DFT results

At the MACE-MPA-0 (machine-learned potential) level, Hf3Fe4In in R-3m shows a GH of 76.18 GPa, a VRH-averaged elastic modulus E of 193.1 GPa, an elastic tensor component C11 of 243.9 GPa, an elastic tensor component C12 of 91.11 GPa, an elastic tensor component C13 of 84.74 GPa and an elastic tensor component C33 of 237.4 GPa.
At the AM05 level, AlB2-type TaB2 in P6/mmm shows an electronic DOS in a window of about ±0.4 eV centered on the Fermi energy of 0.325 states/eV per atom.
According to optB88-vdW, SrAg2S2 in I4/mmm has a hole effective mass mh* harmonically averaged over directions of 0.558 mₑ, a GH of 17.92 GPa, a VRH-averaged elastic modulus E of 49.10 GPa, an elastic tensor component C11 of 106.8 GPa and an elastic tensor component C12 of 45.49 GPa.
At the r²SCAN+D3(BJ) level, Sr2TeCl2 in P-3m1 shows a volume per atom of 31.7 Å3/atom.
At the DFT-r2SCAN level, Sr2MnO3 in C2/c (-2% biaxial strain in the (001) plane) (remark: not the ground state; doubtful) shows a hole effective mass mh* harmonically averaged over directions of 4.374 mₑ.
At the BEEF-vdW level, Fe2Al3Ga in Fd-3m shows a volume per atom of 13.6 Å3/atom.
At the DFT-r2SCAN level, CrPt2Cd in P4/mmm shows an a-axis lattice constant of 2.847 Å, a lattice constant c of 7.738 Å, a theoretical density of 14.68 g/cm³, a mean nearest-neighbour (NN) spacing of 2.722 Å, a shortest center-to-vertex distance in the Pt coordination polyhedron of 2.680 Å and a distance from platinum to the furthest atom in its first coordination sphere of 2.909 Å.
At the DFT-r2SCAN level, CuAg3Hg2Si2S8 in P1 shows a volume per atom of 21.5 Å3/atom.
At the HSE06+D3 level, thiophosphoryl fluoride in Pmn21 shows an effective mass of electrons of 0.59 mₑ.
At the DFT-PBEsol level, Hf4Ru3Zn in P4/mmm (at 6 GPa) shows an electronic DOS in a window of about ±0.2 eV centered on the Fermi energy of 0.265 states/eV per atom.
According to HSE06+D3, COSe in R3m (+3% biaxial strain in the (10-10) plane) has an effective mass of electrons of 1.44 mₑ.
According to DFT-r2SCAN, Ta8Si in I4/mmm (remark: doubtful: the cell is unstable against strain in DFT) has an elastic tensor component C11 of 215.0 GPa, an elastic tensor component C12 of 236.9 GPa, an elastic tensor component C13 of 164.1 GPa, an elastic tensor component C33 of 278.2 GPa and an elastic tensor component C44 of 93.90 GPa.